Computed values

With PET-OMat-S (machine-learned potential), we obtain for Hf9Se2S16 (C2/m) (close pair) (remark: doubtful: it includes the strain energy of another functional's geometry) an E_int of the pair (< 0 for attraction) of 0.009 eV.
Calculations on Re substituting for Ta in TaB2 (P-3m1) (1 in 18) with LDA yield an average DOS within approximately ±0.4 eV of the Fermi level of 0.343 states/eV per atom.
Calculations on a 2D sheet of SnTeS4 (Pmn2_1) (3 layers) with PBEsol+D3(BJ) yield an EA of 5.19 eV.
Calculations on MnRu4Ir (Pm) with PBEsol yield a magnetization M of 0.20 μB/atom.
With r2SCAN, we obtain for a (100) film of TaW4Mo4 (about 10 Å thick (on the ordered crystal's own axes)) an E_vac − EF of 4.17 eV.
With SOGGA, we obtain for Mn2Fe2Co (Fmmm) (remark: doubtful: it includes the strain energy of another functional's geometry) a formation energy of 0.10 eV atom⁻¹.
With PBEsol, we obtain for InAl2Ga2Sb5 (Imm2) a calculated band-gap energy of 0.34 eV.
With PET-OMat-S (machine-learned potential), we obtain for the (110) surface of TaV2Ru (F-43m) (4.3 Å film) a γ_surf of 2.40 J m-2.